According to r2SCAN meta-GGA, the (1 0 0) surface plane of monoclinic Au2InAl (#11) has a work function of 4.3 eV. According to r2SCAN meta-GGA, the (1 0 1) surface plane of tetragonal Ta3Tc (#123) has a work function of 4.1 eV. At the r2SCAN meta-GGA level, the (0 1 0) surface plane of monoclinic HfZr2N2 (#12) shows a work function of 3.2 eV. According to RPBE, the (1 0 1) surface plane of tetragonal Cu5S4 (#121) has a work function of 5.7 eV.